| Formula | Case | Functional | Remark | Result |
|---|---|---|---|---|
| α-cristobalite SiO2(101) with 4.9 single silanols per nm² | etch step (*NH)(*O)2SiF + HF(g) + NH3(g) → (*O)2SiF2···*NH2 + NH3(g) (HF adding across the Si-N back bond, with NH3 as the proton's relay; NH in place of one of the site's O neighbours), 1.63 nm² cell | ωB97M-V//r2SCAN+rVV10 with a CCSD(T) cluster correction | not checked against measurements | energy of the separated products relative to the separated reactants -0.44 eV; final-state energy before desorption, relative to the separated reactants -1.00 eV; E<sub>des</sub> of the gaseous product 0.56 eV |
| step in which adsorbed Rh(CH<sub>2</sub>CHCH<sub>2</sub>)(CO)<sub>2</sub> and adsorbed O react to give adsorbed Rh(CH<sub>2</sub>CHCH)(CO)<sub>2</sub> and adsorbed OH on Rh(100) | - | optB88-vdW//rev-vdW-DF2 | this method puts whole depositions too far uphill | Δ<sub>r</sub>E for separately adsorbed species -0.30 eV |
| non-crystalline InGaZnO<sub>4</sub> bearing 6.9 surface OH groups per nm² | reaction O-H* + Zr(NEtMe)4 → O-Zr(NEtMe)3* + HNEtMe (first ligand exchange), lateral cell size 1.16 nm² | rev-vdW-DF2//r2SCAN+rVV10 | not checked against measurements; one patch of a glass that a learned potential made | ΔE from infinitely separated reactants to infinitely separated products for the best of the sites tested -2.10 eV |
| *CH<sub>3</sub>CHCCHCCHCH → *CH<sub>3</sub>CCCHCCHCH + *H on the Co/Si-terminated CoSi<sub>2</sub>(110) facet | - | rev-vdW-DF2 | not checked against measurements | Δ<sub>r</sub>E for separately adsorbed species 0.84 eV |